DFT results

With GFN1-xTB (tight binding), we obtain for an ultrathin sheet of ordered MoSe0.5S1.5 (-2.4% uniaxial strain along the shortest lattice vector) a mean electron effective mass of 0.57 m_e.